crystal, space group, functional, result
BMnO₃, P2₁/m, r2SCAN+U, nearest neighbours (B–O) 1.37 Å; nearest neighbours (Mn–O) 1.89 Å
Al₂InMg₈, Imm2, r2SCAN, formation energy 0.0 eV/atom
CeS₃Sc, Pnma, r2SCAN shifted to the HSE06 gap, refractive index at long wavelengths 2.45; electronic permittivity 5.99; refractive index at 589 nm 2.57; birefringence at long wavelengths 0.043; birefringence at 589 nm 0.048; Abbe number 14
NiZn₃Zr₂, P6₃/mmc, r2SCAN, log moment slope with log volume 1.78; hydrostatic bulk modulus 123 GPa
Co2HfIn, Fm-3m, r2SCAN, formation energy -0.3 eV/atom
HgAuAsS3, Cc, r2SCAN+rVV10, nearest neighbours (As–S) 2.26 Å; nearest neighbours (Au–S) 2.35 Å; nearest neighbours (Hg–S) 2.39 Å
Br₆Li₂NaNp, R3, r2SCAN+rVV10 shifted to the HSE06 gap, onset of direct absorption at 1 per μm 4.90 eV; theoretical onset above band gap 1.07 eV; onset of direct absorption at 10 per μm 5.13 eV; direct absorption at 589 nm 0.00 per μm; efficiency of an ideal solar cell 0.5 μm thick by direct absorption 0.0 %
NiRu₆V₅, Immm, r2SCAN, plasma frequency 3.17 eV; rms Fermi velocity 2.54 ×10⁵ m/s; resistivity times mean free path 14.4 ×10⁻¹⁶ Ω m²; lowest plasma frequency 2.90 eV; highest plasma frequency 3.31 eV; resistivity times mean free path along best axis 12.8 ×10⁻¹⁶ Ω m²
Al₃Dy₂Si₂, C2/m, r2SCAN, states at the Fermi level 0.27 per eV per atom
CoF₆K₂Mg, P4/mmm, r2SCAN+U, formation energy -3.1 eV/atom
BeF₁₂Rb₂Zn₃, R3̄m, r2SCAN, volume 14 Å³/atom
KTl3In2Br6, C2/m, r2SCAN+rVV10, field gradient Vzz (K) 0.12 ×10²¹ V/m²; field gradient's asymmetry (K) 0.79; quadrupole coupling size (K) 0.175 MHz; highest NQR line (K) 0.096 MHz; field gradient Vzz (In) -0.27 ×10²¹ V/m²; field gradient's asymmetry (In) 0.92
NiSc, Cmcm, r2SCAN, wavelength (dip in reflectance) 450 nm; reflectance (dip in reflectance) 49 %
O₁₅P₄SiY₂, P2₁2₁2, r2SCAN, gap slope with pressure 54.0 meV/GPa; theoretical gap slope with log volume -2.53 eV; hydrostatic bulk modulus 46.9 GPa
Cl₅NiRb₂, I4mm, r2SCAN+U+rVV10 shifted to the HSE06 gap, theoretical onset above band gap 0.18 eV; onset of direct absorption at 10 per μm 1.67 eV; direct absorption at 589 nm 20 per μm; efficiency of an ideal solar cell 0.5 μm thick by direct absorption 25.5 %
GaIrRuZn, F4̄3m, r2SCAN, magnetisation 0.040 T; spin polarisation at Fermi level -14 %
Au₄Mn₂Pt, C2/m, r2SCAN, mean Bader charge (Mn) 1.06 e; mean Bader charge (Pt) -0.54 e; mean Bader charge (Au) -0.40 e
Al₃CuNi₄, P4/mmm, r2SCAN, absorption of a small sphere in water (400 to 700 nm) 25 μm²/μm³; absorption of a small sphere in water (700 to 1350 nm) 5.7 μm²/μm³
CoNi2Pd3, Pmmn, r2SCAN, plasma frequency 5.47 eV; rms Fermi velocity 4.73 ×10⁵ m/s; resistivity times mean free path 9.82 ×10⁻¹⁶ Ω m²; lowest plasma frequency 4.92 eV; highest plasma frequency 6.20 eV; resistivity times mean free path along best axis 7.36 ×10⁻¹⁶ Ω m²
NiPd₂Y₈, C2/m, r2SCAN, formation energy -0.4 eV/atom
Ag4AuTe5, I4/m, r2SCAN+rVV10, interband ε2 (3 eV) 8.4; interband ε2 (5 eV) 6.4
Cu₄Ge₂Y, Cmmm, r2SCAN, permittivity at 633 nm (ε1) -2.8; permittivity at 633 nm (ε2) 14
Zr4Nb2C3S3, C2/c, r2SCAN, mean Bader charge (Zr) 1.81 e; mean Bader charge (Nb) 1.52 e; mean Bader charge (C) -2.08 e; mean Bader charge (S) -1.35 e
Ca₃Li₄Mn₂N₆, C2/m, r2SCAN, theoretical least direct gap 0.43 eV